Calculated properties

formula, space group, functional, I-site bond length averaged over the 14 nearest neighbours [Å]
BiSbAlS4I, Cm, r2SCAN+D3(BJ), 3.780